DFT results

Formula  Case  Method  Remark  TS energy vs. gas-phase reactant [eV]
*HCHO → *CH<sub>2</sub> + *O on Ru(0001) predosed with chlorine to 5.9 atoms nm⁻²  simulation cell of 1.02 nm² in the surface plane  optB88-vdW//rev-vdW-DF2  the same calculation in rev-vdW-DF2 missed its lab check on clean surfaces' barriers; any barrier to entering the layer is left out  0.08
the reaction HCOOH* → HCOO* + H* on Mo(110) precovered with 1.7 (CH3)3CN per nm²  1.75 nm² cell  optB88-vdW//rev-vdW-DF2  the same calculation in rev-vdW-DF2 missed its lab check on clean surfaces' barriers; any barrier to entering the layer is left out; further bonds break past the saddle  -1.28
surface reaction HCOOH_ads → HCOO_ads + H_ads on Rh(111) with 3.0 × 10¹⁴ cm⁻² of preadsorbed CH<sub>2</sub>CHCH<sub>2</sub>  simulation cell of 1.01 nm² in the surface plane  rev-vdW-DF2  this method missed its lab check on clean surfaces' barriers; any barrier to entering the layer is left out  -0.43
the reaction (CH3)2NNH2* → N(CH3)2* + NH2* on Ir(111) precovered with 2.9 CH2CHCH2 per nm²  1.03 nm² cell  rev-vdW-DF2  this method missed its lab check on clean surfaces' barriers; the layer rearranges into a higher form than its reference, and a lower one may exist; any barrier to entering the layer is left out  -0.90